First-principles data

According to revTPSS, a 2D form of trigonal ZrSn3Se8 [P-3m1, #164] (N = 2 layers) has a mean electron effective mass of 0.31 m_e. According to PBE+D3(BJ), Mg2AsI [R3m] has a mean electron effective mass of 0.14 m_e. According to GFN1-xTB (tight binding), a 2D form of Zr3Se2S4 (remark: doubtful) has a mean electron effective mass of 1.34 m_e. At the DFT-LDA level, 2H-SnS2 [P-3m1, #164] shows a mean electron effective mass of 0.36 m_e. According to PBE+D3(BJ), a 2D form of monoclinic Zr2Se3S3 [Pm, #6] (1 monolayer) (remark: doubtful) has a mean electron effective mass of 0.52 m_e. According to PBE+D3, t-BaSnF4 has a mean electron effective mass of 0.66 m_e. At the GGA-PBE level, Na2Li2SeS3 [P3m1] shows a mean electron effective mass of 0.42 m_e. In experiments on SnSe2 (P-3m1), the electron mass is 2.9 m_e (trigonal, density-of-states). At the PBE+D3(BJ) level, CdI2-type SnSe2 shows a mean electron effective mass of 0.26 m_e. At the r²SCAN level, monoclinic ZnSnAsP [Cc, #9] shows a mean electron effective mass of 0.06 m_e. At the GGA-PBEsol level, Sn3GeSi8 [P1] (remark: doubtful: the gap is so narrow that the bands may be inverted) shows a mean electron effective mass of 0.26 m_e. At the WC level, tetragonal Sr2HfTiO6 [I4/m, #87] (remark: doubtful) shows a mean electron effective mass of 0.78 m_e. At the PW91 level, monoclinic Cd4ZnSe4S [Cm, #8] shows a mean electron effective mass of 0.07 m_e.